Calculated properties

rev-vdW-DF2 gives the band of the Ge-Si stretch of SiH2 bonded to Cl and Ge (mixed with the motion of the slab's own bonds; one mode per cell) at the reacting site after the step SiH2Cl2(g) → SiH2Cl* + Cl* (at two bonded surface atoms (bare Ge and bare Ge)) on Si(110) slab with H atoms on the remaining surface sites (cell area 1.3 nm²) (remark: not checked against measurements; the product may have lower forms; less sure, as it couples to atoms that were held) an infrared intensity (per cell, field normal to the surface) of 0.0 km/mol.
r2SCAN+rVV10 gives the band of the antisymmetric deformation of CH3 bonded to C (mixed with the scissor of CH2 bonded to C and N; antisymmetric deformation of CH3 bonded to N; 8 modes per cell) at the reacting site after the step O-H* + Hf(NEtMe)4 → O-Hf(NEtMe)3* + HNEtMe on alpha-cristobalite SiO₂ (101) surface carrying 4.9 × 10¹⁴ single silanols/cm² (cell area 1.6 nm²) (remark: not checked against measurements; the product may have lower forms) an infrared intensity (per cell, field normal to the surface) of 5.5 km/mol.